Simulation summary

interstitial H near the interface of SiO2 on the polar faces of GaN, 4.8 Å into the GaN from interface 2, the N face, (000-1), of GaN against SiO2, bonded to 1 N at charge +1, bonded to 3 Ga at charge -1; HISS (remark: one site in one model; shallow levels aren't counted); thermodynamically stable charge state for EF at the GaN valence band maximum 1 e; stable charge state for the Fermi level at the GaN conduction band minimum -1 e